Simulation summary

Within DFT-PBEsol, V2CoNiSi2 [R-3m, #166] is found to have a softest optical mode frequency at q = 0 (negative if unstable) of 168.1 cm⁻¹. Within DFT-PBEsol, V2PdAuS4 [P-3m1, #164] is found to have a DOS near E_F (about ±0.4 eV) of 0.390 states/eV per atom. An isolated sheet of HgGaTeI [P3m1, #156] (3-layer) was studied in r2SCAN+rVV10, where its electron band mass equals 0.34 m₀. TiAl7 [P2/m, #10] was studied in DFT-r2SCAN, where its unit cell dimension a equals 4.920 Å, its b lattice parameter equals 2.858 Å and its unit-cell parameter c equals 9.213 Å.